First-principles data

Q: What does DFT (r2SCAN) give for the (120) surface of TaNbCu2Al2 intermetallic (space group Amm2)?
A: The surface energy is 2.38 J/m².

Task: estimate the DFT (r2SCAN) result for the (100) surface of lithium molybdenum sulfide LiMoS2 (space group P-1).
Answer: surface energy 0.54 J/m²

Q: What does DFT (r2SCAN) give for the (100) surface of A15 Mo3Si (space group Pm-3n)?
A: The surface energy is 2.78 J/m².

Task: estimate the DFT (r2SCAN) result for SrLaTa2O3N3 (010) (space group P1).
Answer: surface energy 1.41 J/m²

Q: What does r2SCAN+rVV10 give for the (001) surface of strontium silicide Sr5Si7 (space group P2_1/m)?
A: The surface energy is 0.58 J/m².

Q: What does r2SCAN+rVV10 give for Ca2AsBr (0001) (space group R-3m)?
A: The surface energy is 0.47 J/m².

Q: What does DFT (r2SCAN) give for ordered Cd0.8Zn0.2O (11-20) (space group R3m)?
A: The surface energy is 0.80 J/m².

Task: estimate the DFT (r2SCAN) result for the (20-21) surface of yttrium copper aluminum silicide Y3CuAl3Si2 (space group P-62m).
Answer: surface energy 1.34 J/m²

Task: estimate the DFT (r2SCAN) result for the (201) surface of NbRuB (space group Pmma).
Answer: surface energy 2.99 J/m²

Task: estimate the DFT (r2SCAN) result for Sc8C2N3 (310) (space group C2/m).
Answer: surface energy 1.43 J/m²

Q: What does DFT (r2SCAN) give for ordered AlSb0.125P0.875 (110) (space group F-43m)?
A: The surface energy is 0.91 J/m².

Q: What does DFT (r2SCAN) give for Sr2SiS4 (10-1) (space group P2_1/m)?
A: The surface energy is 0.32 J/m².

Q: What does DFT (PBEsol) give for the (101) surface of LiY6Ni2 intermetallic (space group Immm) (nonmagnetic calculation)?
A: The surface energy is 1.05 J/m².

Task: estimate the DFT (r2SCAN) result for the (131) surface of Sc6S5 (space group C2/m).
Answer: surface energy 0.70 J/m²

Q: What does DFT (r2SCAN) give for the (061) surface of Zr5Cu6 intermetallic (space group Cmmm)?
A: The surface energy is 1.73 J/m².

Task: estimate the DFT (r2SCAN) result for SnSi2O6 (100) (space group C2/c).
Answer: surface energy 1.05 J/m²